First-principles data

We ran r²SCAN on Al3 Mn1 Y2 (R-3m) and found that its density is 4.32 g/cm³, its energy above competing phases is -26 meV/atom, its cohesive energy is 4.21 eV/atom and its states at Fermi level is 0.52 per eV per atom.